First-principles data

| Compound | Case | Theory | Remark | Result |
|---|---|---|---|---|
| extra carbon atom in an interstitial position near the SiO₂/SiC(112̄0) boundary (4H polytype) | 1.3 Å into the amorphous SiO2 from interface 2, bonded to 1 C + 1 H + 1 O + 1 Si at charge +2, bonded to 1 O + 2 Si at charge -2 | HSE | one site in one model; one charge is only metastable; includes a wider rearrangement of the stack; this method missed its lab check | E(-1/-2) − E_V in terms of the 4H-SiC valence band edge 3.82 eV; -1/-2 transition level below the CBM of 4H-SiC -0.69 eV; (-1/-2) charge transition level above the VBM of amorphous SiO₂ 5.96 eV; depth of the (-1/-2) defect level below the conduction band edge of amorphous SiO₂ 1.52 eV |
| interstitial C near the interface of Al2O3 on 4H-SiC(0001) | 0.5 Å into the amorphous Al2O3 from interface 2, the C face, (000-1), of 4H-SiC against Al2O3, bonded to 1 C + 3 Si at charge +2, bonded to 2 Al + 1 C + 1 Si at charge -4 | HISS | one site in one model; a metastable level in HSE06; includes a wider rearrangement of the stack; its depth differs with its charge; the same calculation in HSE06 missed its lab check | E(+2/+1) − E_V in terms of the 4H-SiC valence band edge 1.40 eV; E(+1/0) − E_V in terms of the 4H-SiC valence band edge 0.94 eV |